DFT results

- otherwise clean AlAs(110), reaction H* + H* → H2(g) (recombinative desorption) at two top atoms that face each other across a trough (Al-H and As-H), periodic cell with a 1.36 nm² cross section: HSE06-D3(BJ)//r²SCAN+rVV10 (remark: its k-points omit Γ, so the gap may be too wide) calculated energy gap of the unreacted thin slab including surface states 2.13 eV, energy of the slab's highest occupied state with respect to vacuum prior to reaction -5.89 eV, vacuum-referenced LUMO level of the slab prior to the reaction -3.75 eV, calculated HOMO–LUMO gap of the thin slab at the TS (including surface states) 2.09 eV, calculated final-state band gap E_g of the thin slab (with surface states, without any gas-phase product) 2.20 eV, highest occupied orbital energy E_HOMO of the reacted slab (vacuum level at zero, any gaseous product desorbed) -6.00 eV
- Ge(110), with one H on each top Ge atom, etch step (*Ge)(*GeH)GeF2 + HF(g) → (*GeH)GeF3 + *GeH (HF breaking the Ge-Ge back bond; once the site has reacted with 1 HF), 1.36 nm² cell: HSE06-D3(BJ)//r²SCAN+rVV10 (remark: its k-points omit Γ, so the gap may be too wide) calculated E_gap (thin slab, incl. surface states, before reaction) 2.41 eV, energy of the highest occupied state of the initial slab, referenced to vacuum -5.42 eV, E_LUMO − E_vac of the slab before reaction -3.01 eV, calculated HOMO–LUMO gap of the thin slab at the transition state, including surface states 1.76 eV, calculated energy gap E_g of the thin slab with its surface states after reaction, before product desorption 2.42 eV
- bare rutile GeO2(110), etch step HF(g) → F (on 1 Ge) + H (on 1 O) (HF splitting its H-F bond, starting over Ge and O), 1.07 nm² cell: r²SCAN+rVV10 (remark: sensitive to the slab's thickness) calculated E_gap (thin slab, incl. surface states, before reaction) 2.26 eV, calculated energy gap E_g of the thin slab with its surface states after reaction, before product desorption 2.31 eV
- a-SiO2 with 4.1 F atoms/nm², etch step (*O)SiF3 + HF(g) + H2O(g) → *OH + H2O(g) + SiF4(g) (HF breaking the last Si-O back bond, with H2O as the proton's relay; once the site has reacted with 2 HF), Si center with bond distances of 1.56, 1.57 and 1.57 Å to F and 1.60 Å to O before reaction, 1.60 Å bond cleaved, 1.45 nm² simulation cell: HSE06-D3(BJ)//r²SCAN+rVV10 (remark: one edge is a state of the slab's back; one patch of a glass that a learned potential made; one site of one small amorphous model; the saddle covers only part of the step; the saddle may be that of another motion; the surface is metastable, as it has a lower form) calculated HOMO–LUMO gap of the thin slab at the transition state, including surface states 7.65 eV